First-principles data

formula & symmetry & functional & elastic modulus C$_{44}$ [GPa] & polycrystalline Poisson's ratio ν (Hill average) & polycrystalline longitudinal sound velocity [km s⁻¹] & polycrystalline transverse sound velocity [km s⁻¹] & Debye temperature from elastic constants [K] \\
\hline
rhombohedral NiLa$_2$MnO$_6$ & R$\bar{3}$ & MACE-MPA-0 (machine-learned potential) & 31.18 & 0.372 & 5.536 & 2.502 & 365.5 \\